Simulation summary

Task: estimate the SevenNet-0 (machine-learned potential) result for K2MgCl2I2 (space group I4/mmm).
Answer: enthalpy of formation -1.75 eV atom⁻¹

Task: estimate the PBEsol+DMFT result for Ag$_{2}$NiSnS$_{4}$ (space group Fmm2).
Answer: maximum long-time d-shell magnetic moment in the paramagnetic phase 0.461 μ_B, maximum equal-time d-shell moment 1.057 μ_B and quasiparticle mass enhancement 1/Z 1.556

Q: What does PET-OMat-S (machine-learned potential) give for TiCuSi$_{2}$ (space group P4/nmm)?
A: The enthalpy of formation is -0.44 eV atom⁻¹.

Task: estimate the HISS+SOC result for Zn$_{2}$SnSiBiAs$_{3}$ (space group P1).
Answer: calculated E$_{g}$ 0.78 eV

Q: What does LDA give for La$_{2}$AsTe (space group R-3m) (-0.5% biaxial strain in the (11-20) plane)?
A: The calculated E$_{g}$ is 0.00 eV.

Q: What does PET-MAD-S 1.6 (machine-learned potential) give for orthorhombic NaBF$_{4}$?
A: The enthalpy of formation is -3.20 eV atom⁻¹.
Experimentally, it has a formation enthalpy of -3.1844 eV/atom (298 K).

Q: What does N12 give for ScCuSSe (space group C2/m)?
A: The volume per atom is 18.8 Å^3/atom.

Task: estimate the HSE06 result for ordered Sn$_{0.4}$Ge$_{0.2}$Si$_{0.4}$ (space group R-3m) (+0.8% biaxial strain in the (0001) plane).
Answer: volume per atom 26.5 Å^3/atom

Q: What does LDA give for NbRuNiAl (space group I-4m2) (at 2 GPa)?
A: The DOS within ~0.2 eV of E$_{F}$ is 0.677 states/eV per atom and the average Fermi velocity is 2.398 10⁵ m/s.

Q: What does PET-OMat-S (machine-learned potential) give for Pd$_{4}$Mg$_{3}$In$_{5}$ (space group P-43m)?
A: The longitudinal sound speed in the polycrystalline material is 3.365 km s⁻¹, the transverse sound velocity v$_{t}$ of the polycrystalline aggregate is 1.066 km s⁻¹ and the Debye temperature Θ$_{D}$ from the average sound velocity is 128.9 K.

Q: What does PBEsol give for CsZnAs (space group P4/nmm)?
A: The enthalpy of formation is -0.42 eV atom⁻¹.

Q: What does r2SCAN give for Co$_{3}$Si (space group P6$_{3}$/mmc) (+2.4% uniaxial strain along [0001], other dimensions held)?
A: The mean nearest-neighbour distance is 2.441 angstrom, the distance from cobalt to the closest atom in its first coordination shell is 2.440 angstrom and the d$_{max}$ from Co to its first coordination shell is 2.452 angstrom.

Task: estimate the PBEsol result for La$_{2}$PdSn (space group P4/mmm).
Answer: volume per atom 25.9 Å^3/atom

Task: estimate the HSE06 result for FrCs$_{3}$Br$_{4}$Cl$_{4}$ (space group Amm2).
Answer: calculated E$_{g}$ 3.78 eV

Task: estimate the SCAN result for In2Ga3P3Te3 (space group Pmm2) (remark: doubtful: it includes the strain energy of another functional's geometry).
Answer: enthalpy of formation -0.34 eV atom⁻¹

Task: estimate the r2SCAN result for Be$_{5}$Co (space group F-43m).
Answer: λ$_{e}$-ph 0.424 and electron mean free path at 300 K 5.957 nm